Calculated properties

thortveitite-type V2Mn2O7 | r2SCAN+U | calculated density: 3.84 g cm⁻³; vs measured: density 3.79 g/cm³ (thortveitite type, pycnometry)
LuNaCs2F6 (Fm-3m) | r2SCAN+rVV10 | calculated density: 5.46 g cm⁻³ | E_hull (compound itself excluded from the hull): -47 meV/atom | cohesive energy: 4.90 eV/atom
Th3Se2S4 (P3m1) | r2SCAN+rVV10 | calculated density: 5.87 g cm⁻³ | E_hull (compound itself excluded from the hull): 229 meV/atom | cohesive energy: 6.13 eV/atom
SBrF6B (Cm) | r2SCAN+D4 | calculated density: 2.70 g cm⁻³ | E_hull (compound itself excluded from the hull): 30 meV/atom
Hf2ON2 (P-3m1) | r²SCAN | calculated density: 11.27 g cm⁻³ | E_hull (compound itself excluded from the hull): 169 meV/atom | cohesive energy: 7.37 eV/atom
CaB2O4 (Ama2) | r²SCAN | calculated density: 3.32 g cm⁻³ | cohesive energy: 6.58 eV/atom; vs measured: CaB2O4 (calciborite, Pccn): density 2.878 g/cm³
FeMnO3 (C2) | r2SCAN+U | calculated density: 5.18 g cm⁻³ | E_hull (compound itself excluded from the hull): 35 meV/atom; vs measured: FeMnO3 (bixbyite, Ia-3): density 4.945 g/cm³
U4GdN5 (P21/m) | r²SCAN | calculated density: 13.17 g cm⁻³ | E_hull (compound itself excluded from the hull): 13 meV/atom | cohesive energy: 6.54 eV/atom | density of states at the Fermi energy: 0.58 per eV per atom